crystal & space group & case & method & remark & shortest W–N bond length, q = +6 [Å] & shortest W–N bond length, q = +5 [Å] & shortest W–B bond length, q = +2 [Å] & shortest W–B bond length, q = +1 [Å] & shortest W–B bond length, q = 0 [Å] & shortest W–B bond length, q = -1 [Å] \\
\hline
Al$_7$BN$_8$ & Cm, monoclinic & interstitial tungsten (W$_{\mathrm{i}}$), an ordered alloy & r²SCAN & this charge state isn't settled & 1.80 & 1.79 & 1.95 & 1.89 & 1.83 & 1.85 \\